Calculated properties

crystal, space group, case, theory, density of states within about 0.2 eV of the Fermi level [states/eV per atom]
hcp Sc, P63/mmc, "(0001) surface, 10.2 Å film", rSCAN, 2.389